First-principles data

At the r²SCAN+rVV10 level, H replacing Se (H(Se)) in rhombohedral dibismuth triselenide (6c site, 3-fold coordinated by bismuth, average site–Bi distance 2.85 Å) shows a nearest-neighbor H-Bi distance (charge state +1) of 2.11 Å and an off-centre displacement of the H atom at charge +1 of 1.07 Å.